Calculated properties

Mg3Ga4Al2Te12 [No. 1] / DFT (r2SCAN) / shear modulus 14 GPa / Young's modulus 34 GPa
MgAl3SnN5 [No. 20] / DFT (r2SCAN) / shear modulus 99 GPa / Young's modulus 251 GPa
NaAlSnP2 [No. 160] / r2SCAN+rVV10 / shear modulus 26 GPa / Young's modulus 66 GPa
LaTa2O6 [No. 12] / r2SCAN+rVV10 / shear modulus 65 GPa / Young's modulus 169 GPa
lithium calcium germanate [No. 121] / DFT (r2SCAN) / shear modulus 51 GPa / Young's modulus 130 GPa
Ta3AuC2 [No. 194] / DFT-PBEsol / shear modulus 111 GPa / Young's modulus 291 GPa
RbTaW2Se6 [No. 189] / r2SCAN+rVV10 / shear modulus 24 GPa / Young's modulus 60 GPa
Li2VF6 [No. 12] / DFT (r2SCAN) / shear modulus 20 GPa / Young's modulus 51 GPa
PdPt3As5P3 [No. 146] / DFT (r2SCAN) / shear modulus 102 GPa / Young's modulus 252 GPa
HgIn14Se14 [R3] / r2SCAN+rVV10 / shear modulus 13 GPa / Young's modulus 32 GPa
LaTiSbO6 [No. 149] / DFT (r2SCAN) / shear modulus 57 GPa / Young's modulus 150 GPa
Ge2IrO6 [No. 65] / DFT (r2SCAN) / shear modulus 128 GPa / Young's modulus 331 GPa
TaNb3O6 [R-3] / DFT (r2SCAN) / shear modulus 74 GPa / Young's modulus 193 GPa
Ce2ZrO6 [No. 15] / DFT (r2SCAN) / shear modulus 44 GPa / Young's modulus 119 GPa
Ca2Mg(CN2)3 [R-3c] / r2SCAN+rVV10 / shear modulus 21 GPa / Young's modulus 58 GPa
LaHgSn2P2 [No. 164] / DFT (r2SCAN) / shear modulus 11 GPa / Young's modulus 31 GPa